{"formula": "ordered In₀.₅Al₀.₅F₂", "sg": "C2/c, No. 15", "case": "electron transport", "xc": "HSE06 + spin-orbit coupling", "max. power factor/τ (T = 300 K) [×10¹⁰ W/(m K² s)]": 19, "max. power factor/τ (T = 600 K) [×10¹⁰ W/(m K² s)]": 36, "max. power factor/τ (T = 900 K) [×10¹⁰ W/(m K² s)]": 56}
{"formula": "BiTa₂O₆F", "sg": "Imma, No. 74", "case": "hole carriers", "xc": "HSE06 + spin-orbit coupling", "max. power factor/τ (T = 300 K) [×10¹⁰ W/(m K² s)]": 18, "max. power factor/τ (T = 600 K) [×10¹⁰ W/(m K² s)]": 24, "max. power factor/τ (T = 900 K) [×10¹⁰ W/(m K² s)]": 27}
{"formula": "rhombohedral potassium niobium oxide", "sg": "R3m, No. 160", "case": "hole carriers", "xc": "r²SCAN + spin-orbit coupling", "max. power factor/τ (T = 300 K) [×10¹⁰ W/(m K² s)]": 39, "max. power factor/τ (T = 600 K) [×10¹⁰ W/(m K² s)]": 70, "max. power factor/τ (T = 900 K) [×10¹⁰ W/(m K² s)]": 91}
{"formula": "BaAgBiSe₃", "sg": "P2₁/m, No. 11", "case": "electron transport", "xc": "r²SCAN + spin-orbit coupling", "remark": "The undoped crystal's own electrons and holes change the coefficient by 10 μV/K or more up to 10¹⁸ per cm³ at 600 K and up to 10¹⁹ at 900 K, and the second set's often at heavier doping and lower temperature too. Those values hang on the gap, and on giving electrons and holes the same relaxation time. r2SCAN usually makes a gap too narrow. HSE06 gives these bands a gap of 1.00 eV", "max. power factor/τ (T = 300 K) [×10¹⁰ W/(m K² s)]": 6.1, "max. power factor/τ (T = 600 K) [×10¹⁰ W/(m K² s)]": 11, "max. power factor/τ (T = 900 K) [×10¹⁰ W/(m K² s)]": 15}
{"formula": "Bi₃TaO₇", "sg": "C222₁, No. 20", "case": "hole carriers", "xc": "r²SCAN + spin-orbit coupling", "max. power factor/τ (T = 300 K) [×10¹⁰ W/(m K² s)]": 15, "max. power factor/τ (T = 600 K) [×10¹⁰ W/(m K² s)]": 19, "max. power factor/τ (T = 900 K) [×10¹⁰ W/(m K² s)]": 19}
{"formula": "Bi₂Se₂S", "sg": "Immm, No. 71", "case": "hole carriers", "xc": "HSE06 + spin-orbit coupling", "max. power factor/τ (T = 300 K) [×10¹⁰ W/(m K² s)]": 22, "max. power factor/τ (T = 600 K) [×10¹⁰ W/(m K² s)]": 54, "max. power factor/τ (T = 900 K) [×10¹⁰ W/(m K² s)]": 77}
{"formula": "HgSnS", "sg": "P21/m", "case": "electrons", "xc": "r²SCAN + spin-orbit coupling", "remark": "The undoped crystal's own electrons and holes change the coefficient by 10 μV/K or more up to 10²⁰ per cm³ at 300 K, up to 10²⁰ at 600 K and up to 10²⁰ at 900 K, and the second set's often at heavier doping and lower temperature too. Those values, of which some even have their sign reversed, hang on the overlap, and on giving electrons and holes the same relaxation time. r2SCAN can close a real gap. HSE06 gives these bands no gap", "(PF/τ)_max (900 K, abs(S) ≥ 100 μV/K) [×10¹⁰ W/(m K² s)]": 75}
{"formula": "Si₂Te", "sg": "Cmcm, No. 63", "case": "hole carriers", "xc": "r²SCAN + spin-orbit coupling", "remark": "The undoped crystal's own electrons and holes change the coefficient by 10 μV/K or more up to 10²⁰ per cm³ at 300 K, up to 10²⁰ at 600 K and up to 10²⁰ at 900 K, and the second set's often at heavier doping and lower temperature too. Those values, of which some even have their sign reversed, hang on the overlap, and on giving electrons and holes the same relaxation time. r2SCAN can close a real gap. HSE06 gives these bands a gap of 0.05 eV", "max. power factor/τ (T = 300 K) [×10¹⁰ W/(m K² s)]": 3.8, "max. power factor/τ (T = 600 K) [×10¹⁰ W/(m K² s)]": 12, "max. power factor/τ (T = 900 K) [×10¹⁰ W/(m K² s)]": 21}
{"formula": "AgGaSeS", "sg": "Cc, No. 9", "case": "hole carriers", "xc": "HSE06 + spin-orbit coupling", "max. power factor/τ (T = 300 K) [×10¹⁰ W/(m K² s)]": 12, "max. power factor/τ (T = 600 K) [×10¹⁰ W/(m K² s)]": 31, "max. power factor/τ (T = 900 K) [×10¹⁰ W/(m K² s)]": 45}
{"formula": "Zn₂GeSiP₄", "sg": "I-4, No. 82", "case": "electron transport", "xc": "HSE06 + spin-orbit coupling", "(PF/τ)_max (300 K, abs(S) ≥ 100 μV/K) [×10¹⁰ W/(m K² s)]": 5.2, "(PF/τ)_max (600 K, abs(S) ≥ 100 μV/K) [×10¹⁰ W/(m K² s)]": 29}
{"formula": "CaV₂O₆ (calcium metavanadate)", "sg": "C2/m, No. 12", "case": "hole carriers", "xc": "HSE06 + spin-orbit coupling", "max. power factor/τ (T = 300 K) [×10¹⁰ W/(m K² s)]": 27, "max. power factor/τ (T = 600 K) [×10¹⁰ W/(m K² s)]": 36, "max. power factor/τ (T = 900 K) [×10¹⁰ W/(m K² s)]": 40}
{"formula": "Sr₆Mg₇H₂₆", "sg": "C2/m, No. 12", "case": "electron transport", "xc": "HSE06 + spin-orbit coupling", "max. power factor/τ (T = 300 K) [×10¹⁰ W/(m K² s)]": 9.0, "max. power factor/τ (T = 600 K) [×10¹⁰ W/(m K² s)]": 16, "max. power factor/τ (T = 900 K) [×10¹⁰ W/(m K² s)]": 21}